Calculated properties

Task: estimate the HSE06 ΔSCF on r2SCAN geometries result for a Zn atom (with a share of the trapped electrons; neighbours O at 1.94, 2.12 and 2.13 Å; nearest metal Ga at 2.39 Å; 4.01 Å from the defect) at interstitial H (charge -1; as a hydroxyl; nearest metals Ga at 2.5 Å, Zn at 2.5 Å, Ga at 2.5 Å, Ga at 2.7 Å and Ga at 2.8 Å) in non-crystalline Ga-Zn oxide of metal composition Ga:Zn = 2:1 (remark: not checked against measurements; a learned potential made the glass; metals trap two of the electrons; without the cell's charged background, about 0.2 eV higher per unit of positive charge).
Answer: XPS chemical shift ΔE_b of the Zn 2p level relative to its mean in the defect-free film 0.31 eV

Task: estimate the rev-vdW-DF2 result for SiH₂Cl₂ on Si-terminated CoSi₂(111) with 9.0 Cl atoms per nm² preadsorbed (periodic surface cell of 1.12 square nanometres) (remark: the surface itself rearranges; may include a further rebuilding of the surface).
Answer: r(Cl–Si) within the adsorbate 2.06 Å and r(Si–H) within the adsorbate 1.48 Å

Q: What does PBEsol ΔSCF on r2SCAN+rVV10 geometries give for a Si atom (bonded to 3 H and Cl, and to N of the surface) of intact adsorbed SiH3Cl on bare TiN(100) surface (θ = 0.86 nm⁻²) (remark: not checked against measurements; at best metastable, as a reacted form is lower)?
A: The vacuum-referenced Si 2p3/2 BE shift (adsorbate-free substrate's work function added) from the gas-phase SiH₃Cl value for Si with bonds to 3 H and Cl is -3.24 eV.

Task: estimate the r2SCAN ΔSCF on r2SCAN+rVV10 geometries result for an F atom (bonded to 3 In of the surface) of reacted WF6 (split into F5W (on In and O) and F (on In)) on adsorbate-free In₂O₃(111) in the bixbyite structure (θ = 0.56 nm⁻²) (remark: its lab check passed, but had no case like this; other products may be lower).
Answer: F 1s core ionization energy (relative to the vacuum level of the surface with no adsorbate, calibrated using one experimental peak) 689.64 eV

Task: estimate the HSE06 hybrid DFT result for a nearest-neighbor N(O)–N(O) pair in monoclinic O₂Zr (charge +2, spin 1, on the O site with 3 Zr at a mean 2.09 Å and the O site with 3 Zr at a mean 2.09 Å, about C1 symmetry, nucleus: Zr with 6 O at 2.07 to 2.26 Å and 1 N at 2.28 Å, 2.28 Å from the atom with the most spin) (remark: the ground state is unsure; the isotropic part is numerically unsure by about 3 MHz; the isotropic part lacks core polarization).
Answer: a_iso(⁹¹Zr) -20.8 MHz

Q: What does HSE06 hybrid DFT give for an N atom (bonded to 1 H at 1.01 Å and 2 Si at 1.72 to 1.73 Å; bonded to the added H; 0.4 Å into the amorphous Si3N4 from the interface) at interstitial H (charge 0; spin moment 1 μB; 0.3 Å into the Si from the interface) in a stack of Si₃N₄ on (001) silicon (remark: one small model of the interface; the H stays a proton, with its electrons on the stack's own atoms)?
A: The ground-state N partial charge from intrinsic atomic orbitals is -1.03 e.

Q: What does r2SCAN molecular dynamics give for one impact of a neutral 50 eV Ar atom on Al(100) without adsorbates (normally incident on a substrate at 0 K, aimed 0.1 Å off the outermost aluminum atom, along a line 0.10 Å from top-layer aluminum and 1.90 Å from aluminum 2.1 Å beneath the top, depths from the outermost substrate atom, negative on the vacuum side) (remark: the slab is thin for this impact; one trajectory, not a mean)?
A: The projectile depth after 0.8 fs is -3.87 Å, the projectile depth after 5 fs is -3.22 Å, the projectile depth after 9.2 fs is -2.57 Å, the projectile depth after 13.4 fs is -1.92 Å, the projectile depth after 18 fs is -1.28 Å and the projectile depth after 19.1 fs is -1.16 Å.

Task: estimate the r2SCAN meta-GGA result for an O atom (bonded to 3 Zn; 2.77 Å from the defect) at interstitial H (charge -1; as a hydroxyl; nearest metals Zn at 2.5 Å, Zn at 2.5 Å, Zn at 3.3 Å, Zn at 3.4 Å and Zn at 3.6 Å) in amorphous Ga-Zn oxide (Ga:Zn = 1:5) (remark: such values missed their lab check; a learned potential made the glass; it may ionize in a larger cell; metals trap two of the electrons, and in HSE06 such forms are almost never as stable as charge +1).
Answer: ¹⁷O NMR quadrupolar coupling parameter C_Q 4.07 MHz and EFG tensor asymmetry 0.62

Task: estimate the harmonic transition-state theory on optB88-vdW//rev-vdW-DF2 result for the elementary step *CH₃CH(CH₂)NCHCH → *CH₃CH(CH)NCHCH + *H on the Ni/Si-terminated (010) facet of NiSi in the cell setting with b < a < c (remark: the same calculation in rev-vdW-DF2 missed its lab check on barriers).
Answer: log10 of the forward rate coefficient in s⁻¹ at 200 °C 0.4, log10 of the forward rate coefficient in s⁻¹ at 300 °C 2.6, log10 of the forward rate coefficient in s⁻¹ at 400 °C 4.2 and log10 of the site-normalized backward rate constant in s⁻¹ at unit coverages, 300 °C 6.3

Task: estimate the PBE0-D3(BJ) on r2SCAN+rVV10 geometries result for the reaction Si-O + HBr → Si-Br + H-O of one molecule with one Si-O bond in amorphous silicon oxycarbide with 9% C and no H (modelled as Si42C10O64) (at one 1.67 Å bond picked for a low product, with the attacked Si bonded to 4 O, and the leaving O to 2 Si at an angle of 133° to the bond) (remark: the glass is a bond-switching model).
Answer: computed E_LUMO − E_HOMO at Γ for the starting cell without the molecule 6.71 eV, computed supercell band gap at Γ with the unreacted molecule nearby 6.36 eV, computed zone-center band gap of the transition-state supercell 5.72 eV and computed band gap E_g of the simulation cell (Γ point, product) 6.84 eV

Q: What does r2SCAN on HSE06 geometries give for a nearest-neighbor Ge(Al)–Si(Al) pair in α-Al₂O₃ (R-3c, no. 167) (spin-1/2 center with charge -1 and roughly C3 symmetry) (remark: this charge is never the stable one)?
A: The total spin-up minus spin-down population of the Al atoms is 0.08 electrons, the total spin-up minus spin-down population of the Ge atoms is 0.56 electrons, the total spin-up minus spin-down population of the O atoms is 0.36 electrons and the total spin-up minus spin-down population of the Si atoms is 0.00 electrons.

Task: estimate the HSE06 on r2SCAN+rVV10 geometries result for zinc blende ZnO with Li on 16.7% of the cation sites and In on 16.7% of the cation sites (stress-free, one quasi-random Zn32Li8In8O48 cell) (remark: this method missed its lab check).
Answer: computed bandgap energy (counting any defect levels) 2.1 eV

Task: estimate the DFT (PBEsol) result for the band of the Ru-O stretch of O bonded to C and Ru (2 modes per cell) at the reacting site before the step W(CO)5* → W(CO)4* + CO* (earlier: W(CO)6 dissociates at its bond to CO) on uncovered (0001) face of ruthenium (slab model with a cell area of 1.0 nm²) (remark: not checked against measurements).
Answer: surface-normal component of the infrared intensity per cell 0.3 km/mol

Q: What does r2SCAN meta-GGA give for an O atom (bonded to 1 In, 1 Ga and 1 Zn; 2.76 Å from the defect) at interstitial H (charge -1; as H on metal; nearest metals Ga at 1.6 Å, In at 2.6 Å, Ga at 2.7 Å, Zn at 2.7 Å and Ga at 2.8 Å) in a-InGaZnO (In:Ga:Zn = 2:1:1) (remark: such values missed their lab check; a learned potential made the glass; usually not the lowest form at this charge)?
A: The ¹⁷O NMR quadrupolar coupling parameter C_Q is 5.25 MHz and the EFG tensor asymmetry is 0.69.

Q: What does DFT-LDA give for (Sr, Hf) co-substituted perovskite BaTiO₃ (1 Sr on Ba sites and 1 Hf on Ti sites per 8 formula units) (single SQS, zero stress, space group R3m, pseudocubic axes a ≤ b ≤ c) (remark: the same calculation in PBEsol on the r2SCAN+rVV10 structure missed its lab check)?
A: The optical dielectric constant ε_opt (E ∥ a) is 5.91, the bb component of the electronic dielectric tensor is 5.91 and the optical permittivity ε_∞ along c is 5.91.

Q: What does rev-vdW-DF2 give for the band of the O-H stretch of OH bonded to Ga (one mode per cell) at the reacting site before the step O-H* + O-ZnEt* → (O)2Zn* + C2H6 (earlier: ZnEt2 binds at O-H and loses Et as C2H6) on a-InGaZnO₄ terminated by OH at an areal density of 6.9 nm⁻² (slab model with a cell area of 1.2 nm²) (remark: such values missed their lab check in r2SCAN+rVV10; one small patch, and a learned potential made the glass)?
A: The band position (harmonic approximation) is 3671 cm⁻¹.